Computed values

Task: estimate the r²SCAN result for Sr4SeS3 (Cmmm).
Answer: harmonic average of the effective mass of holes over crystal directions 0.541 m_e and max. Γ phonon freq. (computed cell) 237.6 cm-1

Q: What does r²SCAN give for Mg3Te2S (Cc) (-0.75% biaxial strain in the (001) plane)?
A: The cell volume per atom is 29.3 A^3/atom.